Computed values

Task: estimate the r2SCAN+U result for orthorhombic LaTiO3 in Pnma.
Answer: net magnetization 0.00 μB/atom
Experimentally, LaTiO3 (phase not stated) has a saturation moment per atom of 0.0014 μB (4.2 K, weak ferromagnet).

Task: estimate the r2SCAN+U+rVV10 result for TiW2O7 in P-1 (remark: the magnetic order is undecided).
Answer: net magnetization 0.20 μB/atom